- NTi: DFT-PBE density of states N(E) averaged over approximately EF ± 0.2 eV 0.424 states/eV per atom, Fermi-surface average of vF 7.050 10⁵ m/s, G_Hill 183.2 GPa, isotropic Young's modulus in the Voigt–Reuss–Hill (VRH) scheme 450.5 GPa, C11 576.9 GPa, C12 128.1 GPa [experiment: shear modulus 192 GPa (cubic), Young's modulus 440 GPa, C11 625 GPa (cubic), C12 171 GPa (cubic)]
- Ni2Ge (P63/mmc): DFT (LDA) density of states N(E) averaged over approximately EF ± 0.2 eV 0.598 states/eV per atom
- Ag2Al3 (P-3m1), -1.5% uniaxial strain along [0001]: DFT-r2SCAN density of states N(E) averaged over approximately EF ± 0.2 eV 0.266 states/eV per atom, strain-induced change in total energy 2.179 meV per atom, axial stress under uniaxial loading (tensile positive) -2.588 GPa
- Fe2Pd3Pt3 (#65), at 20 GPa: DFT-PBE density of states N(E) averaged over approximately EF ± 0.2 eV 0.997 states/eV per atom, near-EF spin polarization -38.62 %, highest spin magnetic moment among all atomic sites 3.102 Bohr magnetons
- ordered Hf0.5Ti0.5N (#187), uniaxial strain ε = +1% along [1-100]: r²SCAN+rVV10 density of states N(E) averaged over approximately EF ± 0.2 eV 0.259 states/eV per atom
- Mo3P4V (#25), uniaxial strain ε = +1% along [001]: LAK density of states N(E) averaged over approximately EF ± 0.2 eV 0.522 states/eV per atom
- AsGa2InN2 (#156), -3% biaxial strain parallel to (11-20): PBE+SOC density of states N(E) averaged over approximately EF ± 0.2 eV 0.097 states/eV per atom
- Ba2FeMnO6 (#123), +3% biaxial strain parallel to (001): DFT-PBEsol density of states N(E) averaged over approximately EF ± 0.2 eV 0.294 states/eV per atom, near-EF spin polarization 61.72 %, highest spin magnetic moment among all atomic sites 2.692 Bohr magnetons, half-trace of the in-plane stress tensor (compression negative) 7.527 GPa
- Ga2Ir2Zn (#139): LAK density of states N(E) averaged over approximately EF ± 0.2 eV 0.478 states/eV per atom
- TiSSe (P63mc): PBE+D3(BJ) (remark: doubtful) density of states N(E) averaged over approximately EF ± 0.2 eV 0.239 states/eV per atom
- N4Nb2TaTi (#166): LAK density of states N(E) averaged over approximately EF ± 0.2 eV 0.399 states/eV per atom
- In5Sn (#12), +1.5% biaxial (010) strain at constant perpendicular cell length: DFT-PBEsol density of states N(E) averaged over approximately EF ± 0.2 eV 0.481 states/eV per atom, strain-induced change in total energy 3.374 meV per atom, half-trace of the in-plane stress tensor (compression negative) 1.331 GPa
- AgAl3 (#123): DFT-PBEsol density of states N(E) averaged over approximately EF ± 0.2 eV 0.309 states/eV per atom, Fermi-surface average of vF 11.10 10⁵ m/s
- PtAu (R-3m): DFT-PBE density of states N(E) averaged over approximately EF ± 0.2 eV 0.601 states/eV per atom, Fermi-surface average of vF 6.245 10⁵ m/s, G_Hill 44.95 GPa, isotropic Young's modulus in the Voigt–Reuss–Hill (VRH) scheme 125.1 GPa, ΔE (vs. P-6m2 phase) -16.66 meV per atom, ν (Hill average) 0.391
- L12 AuCu3 (#221), [110], [001] shear strain component = +2.25%: PBE+D3 density of states N(E) averaged over approximately EF ± 0.2 eV 0.277 states/eV per atom, Fermi-surface average of vF 8.451 10⁵ m/s, strain-induced change in total energy 1.551 meV per atom
- InSe2Ta (#187): DFT-PBE density of states N(E) averaged over approximately EF ± 0.2 eV 0.454 states/eV per atom, Fermi-surface average of vF 4.485 10⁵ m/s
- ordered Hf0.4Ti0.6N (#166): SCAN density of states N(E) averaged over approximately EF ± 0.2 eV 0.379 states/eV per atom
- C2SiW (#122), +2% biaxial (001) strain at constant perpendicular cell length: DFT-PBEsol density of states N(E) averaged over approximately EF ± 0.2 eV 0.678 states/eV per atom, half-trace of the in-plane stress tensor (compression negative) 9.878 GPa
- As2Ni2Sr (#129), using the SrPt2As2 cell parameters: BLYP density of states N(E) averaged over approximately EF ± 0.2 eV 0.737 states/eV per atom
- NaCl-type LuS, -3% biaxial strain parallel to (110): AM05+SOC (remark: doubtful: the k-mesh, or the interpolation on it, may be too coarse) density of states N(E) averaged over approximately EF ± 0.2 eV 0.373 states/eV per atom, Fermi-surface average of vF 9.829 10⁵ m/s
- Al4Pt3 (#12): DFT-PBEsol density of states N(E) averaged over approximately EF ± 0.2 eV 0.370 states/eV per atom
- tetragonal H2Zr: DFT-r2SCAN density of states N(E) averaged over approximately EF ± 0.2 eV 0.197 states/eV per atom
- Co3Fe4Pd (#229), uniaxial strain ε = +3% along [111]: DFT-PBEsol density of states N(E) averaged over approximately EF ± 0.2 eV 1.026 states/eV per atom, near-EF spin polarization -73.02 %, highest spin magnetic moment among all atomic sites 2.685 Bohr magnetons
- Co3Fe2Pt3 (#115): DFT-PBEsol density of states N(E) averaged over approximately EF ± 0.2 eV 0.824 states/eV per atom, near-EF spin polarization -54.07 %, highest spin magnetic moment among all atomic sites 2.947 Bohr magnetons